Calculated properties

[HSE06] Cd4S2SeTe in R3m, uniaxial strain ∥ [1-100]: -0.75%: calculated energy gap = 0.74 eV
[LDA] Mg3Y3AuSi2 in P-62m (remark: doubtful: it includes the strain energy of another functional's geometry): heat of formation = -0.74 eV atom⁻¹
[HSE06] Ca2Zn3Si in R-3m: density of states within about 0.2 eV of the Fermi energy = 0.381 states/eV per atom
[r²SCAN+D3(BJ)-ATM] KNaCdSnS4 in I-4: electron effective mass m* = 0.31 mₑ
[GW (G0W0@PBE)] GeO2 (germanium dioxide) in I4_1/amd: calculated energy gap = 4.63 eV [experiment: GeO2 (rutile, P42/mnm): band gap = 4.68 eV]
[r²SCAN+rVV10] ordered ZnSe0.75Te0.25 in Pmm2, [100], [001] shear strain component = +3.6% (remark: without LO-TO splitting): highest Γ-point phonon frequency = 240 cm^-1
[PET-OMat-S (machine-learned potential)] PdPt3Ag in C2/c: V/N = 15.8 Å3/atom
[rVV10] Sr2Ca2I3Br5 in Cm: electron effective mass m* = 0.44 mₑ
[HSE06] Pt5In in P-62m, +0.8% biaxial strain in the (0001) plane: density of states within about 0.2 eV of the Fermi energy = 0.809 states/eV per atom, strain energy = 2.111 meV/atom, average in-plane stress (tensile positive) = 1.401 GPa
[BEEF-vdW] Ge3Si2C in I-4m2: elastic-constant Debye temperature T_D = 482.4 K
[LDA] GeSe2 (germanium diselenide) in P6_3mc, (0001) in-plane biaxial strain of -1.5% (remark: doubtful: it relaxed to a cell whose proportions differ from the given one's by over 8%): calculated energy gap = 0.00 eV [experiment: unstrained GeSe2 (amorphous): optical gap = 2.24 eV (298 K, approximate)]
[RS-DDH+SOC] CsNa2H3 in Immm: calculated direct gap E_g,dir = 5.630 eV
[HSE06] SnGe2Si5 in Pmm2, -2.4% biaxial strain in the (100) plane: calculated direct gap E_g,dir = 0.462 eV
[r2SCAN] PdCdF6 in R-3 (remark: without LO-TO splitting): highest Γ-point phonon frequency = 583 cm^-1
[PET-OMAD-S+D3(BJ) (machine-learned potential)] γ-indium monoselenide, +3% strain along [1-100], no Poisson relaxation: strain energy = 4.989 meV/atom, uniaxial stress (+ tensile, − compressive) = 1.914 GPa
[HSE06] Fe3Al2Pb in P-6m2: lowest ω_opt(Γ) (< 0 if imaginary) = 97.98 cm^-1